Calculated properties

- Cl-terminated Si(100)-(2×1) (one Cl per dimer atom), etch step (*Si)2(*SiCl)Si• + CF3I(g) → (*Si)2(*SiCl)SiI + CF3(g) (the dangling bond taking I from CF3I), 1.18 nm² cell: rev-vdW-DF2//r2SCAN+rVV10 (remark: r2SCAN+rVV10 missed its lab check on barriers; no saddle was found; semilocal DFT tends to lower or remove radicals' barriers) maximum energy increase from any state to any later state along the reaction path, counting desorption 0.16 eV
- the reaction CH2CH* + O* → CH2C* + OH* on W(110): harmonic transition-state theory on optB88-vdW//rev-vdW-DF2 (remark: the same calculation in rev-vdW-DF2 missed its lab check on barriers) log₁₀(k1/s⁻¹), forward step, per site with θ = 1 for each adsorbed reactant, T = 200 °C -3.7, log₁₀(k1/s⁻¹), forward step, per site with θ = 1 for each adsorbed reactant, T = 300 °C -0.7, log₁₀(k1/s⁻¹), forward step, per site with θ = 1 for each adsorbed reactant, T = 400 °C 1.4, log10 kb (s⁻¹ per site, unit coverages) at 300 °C 8.6
- aqueous-phase reaction of F⁻ with Ge(SiH3)F2-H (SiGe cluster model) that breaks the Ge-H bond, 3 further explicit waters, etchant at 1 mol/L, associative path: ωB97M-V/SMD//B3LYP-D4 (remark: this method missed its lab check) Eel(reactant complex) − Eel(separated reactants) -29.3 kJ mol⁻¹, electronic energy of the adduct intermediate relative to the separated reactants -67.8 kJ mol⁻¹, electronic energy of the second transition state relative to the separated reactants (Ge-O forms, Ge-H breaks and 3 H transfers) 74.9 kJ/mol, electronic energy of the post-reaction complex with respect to the separated reactants -75.6 kJ mol⁻¹
- a-InGaZnO4 (6.9 OH/nm²), surface Ga atom (bonded to 4 O, and to Cl of the adsorbate; 2.0 Å below the adsorbate-free surface's top heavy atom) beside reacted SiCl4 (split into Cl3Si (on O) and Cl (on Ga)), coverage 0.86 per nm²: r2SCAN ΔSCF on r2SCAN+rVV10 geometries (remark: its lab check passed, but had no case like this; one small patch, and a learned potential made the glass; the surface is metastable, as it has a lower form; its calibration, in a metal, may not carry over; other products may be lower) Ga 2p3/2 core-electron binding energy (CEBE) from the adsorbate-free substrate's vacuum level on a scale anchored to one measured line 1121.97 eV
- gas-phase reaction AlFI2 → AlI2 + F: CCSD(T)//PBE0-D3(BJ) (remark: not checked against measurements) heat of reaction, ΔH, at 298 K 629.0 kJ mol⁻¹
- gas-phase dissociative electron attachment e⁻ + Si(NMe2)3(OEt) → Si(NMe2)3 + OEt⁻: PBE0-D3(BJ)//ωB97X-D3(BJ) (remark: not checked against measurements) thermochemical threshold at 0 K 3.39 eV
- Al (Fm-3m), Mo on Al's site at the intrinsic stacking fault on (111), relative to its site in the bulk: r2SCAN (VASP) (remark: not checked against measurements; the reference site may not be converged) relative energy of the site with local hexagonal stacking at a distance of 1.2 Å from the middle of the fault -0.033 eV, site energy at 3.5 Å from the fault center (cubic stacking) 0.056 eV, site energy at 5.8 Å from the fault center (cubic stacking) -0.064 eV, site energy at 10.4 Å from the fault center (cubic stacking) -0.080 eV
- clean Cu(110), reaction aniline → NHPh* + H* (by N-H scission), 1.08 nm² cell: r2SCAN+rVV10 (remark: this method missed its lab check on barriers) barrier height measured from the adsorbed state 1.22 eV, ETS relative to the separated reactants -0.48 eV
- Th at the coincidence-site interface formed by Ir(111) and wurtzite-type AlN(000-1) with N termination, one solute atom per 0.77 nm², matched at 4:3 surface cells, rotated by 30°, AlN strained by 1% and 1%: r2SCAN (remark: this method missed its lab check; an idealized interface, with no sites tried inside the AlN) change in ideal work of separation per segregant atom, Rice-Wang thermodynamic model, segregant on the Ir fracture surface (negative if embrittling) -2.37 eV, change in work of separation per unit area (solute on the Ir fracture surface) -0.49 J m⁻²
- rutile (TiO2), Pt replacing Ti (Pt(Ti)): HSE06 ZPL position for electron capture by a center of charge +1 2.73 eV, dFC (electron capture, initial charge state +1) 0.83 eV, ⟨ħω⟩ (e⁻ capture, initial q = +1) 77 meV, lower bound to the Huang-Rhys S factor for electron capture at a centre in charge state +1 10.7, classical barrier for nonradiative electron capture in the +1 charge state 1.10 eV, PL band maximum ħω_max for radiative capture of a CBM electron in charge state +1 1.90 eV
- a-HfO2 (6.7 OH/nm²), MoO2Cl2 adsorbed on a full inhibitor layer of butanethiol (bound by BuSH + OH* → C4H9S* + H2O; 3.3 per nm²), 1.19 nm² cell, gas at 10 Pa: transition-state theory on r2SCAN+rVV10 (remark: not checked against measurements; one patch of a glass that a learned potential made; with estimated vibrations) log10 of the fractional coverage of physisorbed or chemisorbed intact molecules in equilibrium with the gas at 400 °C, not counting reactions -4.9
- amorphous Si3N4 terminated with 4.3 F atoms and 4.3 NH groups per nm², etch step (*N)2SiF2 + HCl(g) → (*N)SiClF2 + *NH (HCl breaking the Si-N back bond; once the site has reacted with 1 HF), at the Si that starts bonded to F at 1.58, F at 1.58, N at 1.72 and N at 1.74 Å, whose 1.72 Å bond breaks, 1.16 nm² cell: HSE06-D3(BJ)//r2SCAN+rVV10 (remark: one patch of a glass that a learned potential made; one site of one small amorphous model; the surface is metastable, as it has a lower form) computed gap between the highest occupied and lowest unoccupied levels of the thin slab before reaction, including surface states 5.04 eV, vacuum-referenced highest occupied eigenvalue of the slab prior to the step -6.97 eV, lowest unoccupied orbital energy of the initial slab on the absolute vacuum scale -1.93 eV
- zinc-blende Ge0.5Si0.5, Zn replacing Ge (Zn(Ge)): r2SCAN with HSE06 band edges (remark: may be too deep; a charge may not be stable; only probably shallow) (1−/0) thermodynamic transition level above the valence band edge 0.21 eV, (1−/0) thermodynamic transition level below the conduction band edge 0.88 eV
- wurtzite Al0.75Sc0.25N:Zr with 6.25% cation-site substitution and 2.08% of cation sites vacant for charge compensation, (0001) film at +3% biaxial strain, one quasi-random Al32Sc12Zr3N48 cell, single domain: r2SCAN (remark: not checked against measurements) piezoelectric stress coefficient e31 -0.54 C/m², piezoelectric stress coefficient e15 -0.03 C/m², effective piezoelectric stress coefficient e31,f of a clamped film -3.70 C/m²
- polar orthorhombic HfO2 (space group Pca2_1) with 6.25% of the cations replaced by Sc and 3.12% of the anions replaced by F, stress-free, one quasi-random Hf30Sc2O62F2 cell, single domain, axis 1 the long one and 3 along the polarization as counted from fluorite: r2SCAN+rVV10 (remark: not checked against measurements) C44 96 GPa, C55 97 GPa, C66 136 GPa
- atomic Cl adsorbed on Sc/Si-terminated ScSi(010) (axes c < a < b): detailed balance with unit sticking on rev-vdW-DF2 (remark: this method missed its lab check on binding energies; the program warned about an electronic state) desorption rate constant at 200 °C, log10(k/s⁻¹) -36.9, desorption rate constant at 300 °C, log10(k/s⁻¹) -28.0, desorption rate constant at 400 °C, log10(k/s⁻¹) -21.7
- clean (001) face of TiSi2 in the C54 structure, N atom (bonded to O and N, and to Si and Ti of the surface) of intact adsorbed N2O, coverage 0.64 per nm²: r2SCAN on r2SCAN+rVV10 geometries (remark: the thin slab distorts; the surface is metastable, as it has a lower form; at best metastable, as a reacted form is lower) ground-state Bader charge of N -0.63 e, final-state Bader charge of N, including the core-hole charge -0.68 e, Bader electron gain ΔN of the adsorbate in response to core ionization (overestimates the transferred charge) 0.69
- gaseous Mo(NtBu)2⁺, cation of: bis(tert-butylimido)molybdenum: ωB97M-V//ωB97X-D3(BJ) multiplicity of the electronic ground state 2
- t-Hf0.5Zr0.5O2 (space group P42/nmc) co-doped with 6.25% Al and 6.25% Ga on cation sites plus 3.12% compensating V_O per O site, stress-free, one quasi-random Hf14Zr14Al2Ga2O62 cell: r2SCAN+rVV10 (remark: not checked against measurements; the tetragonal cell is distorted, and is tetragonal only on average) BH 186 GPa, polycrystalline shear modulus in the Hill approximation 72 GPa
- Cu2O(100) model of the Cu native oxide, with 5.6 bridging OH sites per nm², reaction Mo(C6H6)2 → Mo(C6H6)* + C6H6, 1.43 nm² cell, gas at 10 Pa: transition-state theory on optB88-vdW//r2SCAN+rVV10 (remark: r2SCAN+rVV10 missed its lab check on sticking probabilities; a higher saddle may lie on the way; a lower path may exist; a structure isn't fully relaxed; an unconfirmed saddle; its electronic state is in doubt; with estimated vibrations) log10 of the net rate per site in s⁻¹ at 150 °C, for this reaction in the absence of competing ones -7.1, log10 of the net rate per site in s⁻¹ at 250 °C, for this reaction in the absence of competing ones -5.6, log10 of the net rate per site in s⁻¹ at 350 °C, for this reaction in the absence of competing ones -4.5, log10 of the net rate per site in s⁻¹ at 450 °C, for this reaction in the absence of competing ones -3.7
- bare AlN(10-10) surface, C atom (in C3H9Si; bonded to 3 H and Si; one of 2 alike) of reacted SiMe4 (split into C3H9Si (on Al and N) and CH3 (on Al)), coverage 1.08 per nm²: HSE06 ΔSCF on r2SCAN+rVV10 geometries (remark: not checked against measurements; other products may be lower) core-level C 1s binding-energy shift (relative to C bonded to 3 H and Si in gaseous SiMe4) -0.76 eV
- clean Ru(0001), reaction Cl* + SiH3* → SiH3Cl (ligand's removal by a reducing agent's fragment; following SiH3Cl → SiH3* + Cl*; the grafted Si is bonded to three Ru of the surface), 1.01 nm² cell: transition-state theory on RPBE//r2SCAN+rVV10 (remark: not checked against measurements; other bonds change too; the products lie above the transition state) lg(k/s⁻¹), path start → TS, at 100 °C 3.7, lg(k/s⁻¹), path start → TS, at 200 °C 5.7, lg(k/s⁻¹), path start → TS, at 300 °C 7.0, lg(k/s⁻¹), path start → TS, at 400 °C 8.0
- free pair of neutral strontium and bismuth atoms, lowest electronic state found, relative to the separate atoms: scalar-relativistic ωB97M-V (remark: not checked against measurements) interatomic potential at 0.8 Å 738.8 eV, interatomic potential at 0.9 Å 460.7 eV, interatomic potential at 1 Å 296.8 eV
- Mo on Se's site in free-standing monolayer 2H-WSe2: rev-vdW-DF2 (remark: such values missed their lab check) (0/1+) thermodynamic transition level above the valence band edge 0.21 eV, (0/1+) thermodynamic transition level below the conduction band edge 1.38 eV, absolute (+1/0) transition level (vacuum level = 0) -5.10 eV, (1−/0) thermodynamic transition level above the valence band edge 1.37 eV, (1−/0) thermodynamic transition level below the conduction band edge 0.23 eV, absolute (0/-1) transition level (vacuum level = 0) -3.94 eV
- free pair of neutral chlorine and titanium atoms, lowest electronic state found, classical scattering by the repulsive part of the potential, by centre-of-mass energy: scalar-relativistic ωB97M-V (remark: not checked against measurements) elastic momentum-transfer cross section Qm at 100 eV 3.30 Å², elastic momentum-transfer cross section Qm at 300 eV 1.94 Å², elastic momentum-transfer cross section Qm at 1000 eV 0.917 Å², elastic momentum-transfer cross section Qm at 3000 eV 0.407 Å²
- wurtzite AlN with Ca on 8.33% of the cation sites and Si on 8.33% of the cation sites, (0001) film at -1% biaxial strain, one quasi-random Al40Ca4Si4N48 cell, uniform polarization reversal through the layered hexagonal structure: r2SCAN+rVV10 (remark: not checked against measurements) barrier height for polarization switching 547.1 meV per formula unit, energy offset of the reversed-polarization state from the starting state, without dopant migration 1.6 meV per formula unit, ferroelectric polarization Ps along c, half of the total reversal 2P_s 137.5 μC/cm2
- silicon dangling bond with two Si neighbors and one O neighbor, near the interface between Si(001) and Al2O3, 0.6 Å into the Si from interface 1, the upper (001) face of Si against Al2O3, total charge +1, reaction: Si-H + H in a bond of the channel → bare Si + H2: HSE06 (remark: one path at one site in one model; an end point may not be fully relaxed; more than one step, with one saddle converged; the path dips below its end; this method missed its lab check) reverse activation energy 0.67 eV
- ZB GaAs, native As interstitial (As(i)), in its lowest form at each charge: r2SCAN lowest principal elastic dipole moment at charge +1 and EF = Ev (positive sign: defect expands the lattice) 9.9 eV, middle of the three eigenvalues of the elastic dipole P, charge state q = +1, Fermi level pinned at the VBM, P > 0 for expansion 10.8 eV, largest elastic dipole eigenvalue at charge +1, Fermi energy at the valence-band maximum (positive if the lattice expands) 21.7 eV
- the gas-phase dissociation SiCl2(NH2) → SiCl2 + NH2: r2SCAN-D4//ωB97X-D3(BJ) (remark: not checked against measurements) bond dissociation energy (BDE) at 0 K 2.89 eV
- H-covered 4H-SiC(0001) with bilayer steps, band of the C-H stretch of CH bonded to three Si (2 modes per cell) at the reacting site before the step H* + H* → H2(g) (at two neighbouring atoms of a step's edge (C-H and C-H); with very narrow terraces), 2.6 nm² cell: rev-vdW-DF2 d_avg of the bonds involved in the stretching mode 1.109 Å
- gaseous Zr(MeCp)2Me, name: methylbis(methylcyclopentadienyl)zirconium: binary-encounter-Bethe (BEB) theory on Hartree-Fock orbitals with an ωB97M-V threshold (remark: not checked against measurements; Hartree-Fock's electronic state may differ from DFT's) peak total electron-impact ionisation cross-section 35.1 Å², electron energy at the peak of the ionisation cross section 72 eV
- gas-phase dissociative ionization e⁻ + RuEt(CO)2 → RuEt(CO)⁺ (rearranged) + CO + 2 e⁻: r2SCAN-D4//ωB97X-D3(BJ) (remark: not checked against measurements; a ground state's spin is unsure) thermochemical threshold at 0 K 9.08 eV